First-principles data

Compound & System & Method & Remark & Ground-state partial charge on W from Bader analysis [e] & Bader atomic charge q(W) in the core-hole final state, hole charge counted [e] & max–min spread in initial-state W 4f7/2 chemical shifts among like atoms [eV] \\
\hline
clean (110) surface of tungsten & surface W atom (bonded to 10 W, and to Cl of the adsorbate; level with the adsorbate-free surface's top heavy atom; one of 2 alike) beside reacted SiH3Cl (split into SiH3 (on W) and Cl (on W)), coverage = 0.88/nm2 & r2SCAN on r2SCAN+rVV10 geometries & other products may be lower & 0.15 & -0.42 & 0.05 \\